Simulation summary

## Pb2MoO5 (C2/m)
PBE results
remark: doubtful
CBM effective mass: 1.14 m_0

## SnSi5Ge6 (#6)
PBEsol results
remark: doubtful: the gap is so narrow that the bands may be inverted
CBM effective mass: 0.27 m_0

## K8TiPbO8 (#1)
AM05 results
CBM effective mass: 0.92 m_0

## β-GaS (P63/mmc), sheet, 2 layers
r2SCAN+D3(BJ)-ATM results
CBM effective mass: 0.51 m_0

## SnHfO3 (#148), isolated sheet, 2 layers
LDA results
CBM effective mass: 1.06 m_0

## CrOCl (#59), isolated sheet, 3 layers
PBE results
CBM effective mass: 1.05 m_0

## Mg3CdZn4Se8 (#156)
PBE results
CBM effective mass: 0.12 m_0

## In2GaAlSeS5 (#1)
PBE results
CBM effective mass: 0.07 m_0

## B4N3P (#8)
LAK results
CBM effective mass: 0.38 m_0

## Zn6Se3Te2S (#1)
PBE+rVV10L+U results
CBM effective mass: 0.09 m_0

## CsNaK2Cl4 (#38)
LDA results
CBM effective mass: 0.45 m_0

## Al2TaNbO8 (#65)
PBE results
CBM effective mass: 0.91 m_0

## Hf2SnSiO8 (#119)
PBE results
CBM effective mass: 0.54 m_0

## NaLiGa2Te4 (I-4)
PBE results
CBM effective mass: 0.23 m_0

## Ga3Al2P4As (#8)
PBE results
remark: doubtful
CBM effective mass: 0.35 m_0

## TiBr4 (#13)
PBE+D3(BJ) results
remark: doubtful
CBM effective mass: 2.62 m_0

## InGaS2 (#186), isolated sheet, 1 layer
r2SCAN+D4 results
CBM effective mass: 0.23 m_0

## NaLiNb2Br12 (#7)
PBE+D3(BJ) results
remark: doubtful
CBM effective mass: 2.01 m_0

## MgZnSe2 (#160)
PBEsol results
CBM effective mass: 0.13 m_0

## Al3As2Sb (#44)
PBEsol results
CBM effective mass: 0.32 m_0

## BaSr2Ti3O9 (#164)
r²SCAN results
CBM effective mass: 0.61 m_0

## Rb3NaMg4F12 (#229)
PBE results
CBM effective mass: 0.50 m_0

## WS2 (P63/mmc), sheet, 1 layer
MS2 results
CBM effective mass: 0.32 m_0

## ZrTiN2Cl2 (#10)
LDA+U results
CBM effective mass: 1.28 m_0